DFT results

Calculations on the (20-1) surface plane of NiHf3Ge3 (C2/m) (no spin) with r²SCAN yield an electron work function of 4.45 eV.

With r²SCAN, we obtain for the (13-3) surface plane of VTi5C3 (C2/m) an electron work function of 3.99 eV.

With r2SCAN+rVV10, we obtain for the (100) surface plane of Bi4Pb5 (P21/m) an electron work function of 4.18 eV.

Calculations on the (01-12) surface plane of Co7Mn2Dy3 (R-3m) with r²SCAN yield an electron work function of 3.47 eV.

With LDA, we obtain for the (061) surface of La2Cu2Ag (Cmmm) an electron work function of 3.35 eV.

Calculations on the (10-13) surface plane of Ru3Mn (P63/mmc) with r²SCAN yield an electron work function of 4.42 eV.

Calculations on the (101) surface of TaRu2 (Pnma) with r²SCAN yield an electron work function of 4.38 eV.

Calculations on the (10-1) surface of Zr3ZnGa3 (C2/m) with r²SCAN yield an electron work function of 3.76 eV.

Calculations on the (110) surface plane of W3Nb2Ta4 (I4/mmm) with r²SCAN yield an electron work function of 4.77 eV.

Calculations on the (101) surface of PrNiGe3 (Cmmm) (no spin) with r²SCAN yield an electron work function of 3.69 eV.

With GGA-PBEsol, we obtain for the (01-12) surface plane of ScYO2 (R-3m) an electron work function of 2.51 eV.

With r²SCAN, we obtain for the (081) surface plane of Nb3Ta2B6 (Cmmm) an electron work function of 4.53 eV.

With r²SCAN, we obtain for the (131) surface plane of Hf3Se (Cmcm) an electron work function of 3.79 eV.

Calculations on the (110) surface plane of NiFe8 (C2/m) with r²SCAN yield an electron work function of 4.02 eV.

Calculations on the (101) surface of SrNbO3 (Pnma) with r²SCAN yield an electron work function of 2.76 eV.

With r²SCAN, we obtain for the (101) surface plane of tau-AlMn an electron work function of 4.66 eV.

Calculations on the (023) surface of Sc4TeS2 (Cmcm) with GGA-PBEsol yield an electron work function of 3.17 eV.

With r²SCAN, we obtain for the (02-21) surface plane of Pd4La3 (R-3) an electron work function of 2.69 eV.

Calculations on the (331) surface plane of SnNi2Gd (Fm-3m) with r²SCAN yield an electron work function of 3.25 eV.

With r²SCAN, we obtain for the (21-31) surface plane of Pd2Y3 (R-3) an electron work function of 3.34 eV.

With r2SCAN+rVV10, we obtain for the (010) surface plane of MoThSi2 (Pnma) an electron work function of 3.67 eV.

Calculations on the (023) surface plane of AlHf4N2 (Cmcm) with r²SCAN yield an electron work function of 3.54 eV.

With r²SCAN, we obtain for the (110) surface of LaNiAs2 (I-4m2) (no spin) an electron work function of 3.36 eV.

With r²SCAN, we obtain for the (0001) surface plane of IrY3O6 (R-3) an electron work function of 4.71 eV.